Calculated properties

[DFT-HSE06] O vacancy with added S near the amorphous HfO2/amorphous InGaZn4O7 interface, within non-crystalline HfO2, 0.2 Å from interface no. 1 (remark: one site in one model; shallow levels aren't counted; includes a wider rearrangement of the stack): equilibrium trap charge state with EF at Ev of a-InGaZn4O7 = 4 e, stable charge q with the Fermi energy at the amorphous InGaZn4O7 conduction-band edge = 0.00 e